Q: What does PBEsol give for the (010) surface of KNa$_{2}$P [Pmmn] (12.8 Å thick film)?
A: The ionization energy is 2.66 eV.